Simulation summary

Crystal, Functional, Remark, Zr-for-Sc substitution energy vs. solid zirconium and scandium [eV], Segregation energy E_seg with respect to the same type of site at a depth of 4.9 Å (negative if this site is favoured) [eV]
Zr in place of one Sc atom 2.6 Å below the Al/Sc-terminated Al3Sc(111) surface, r2SCAN+rVV10 on rescaled rev-vdW-DF2 geometries, the same calculation in rev-vdW-DF2 missed its lab check on pure metals, -0.26, -0.02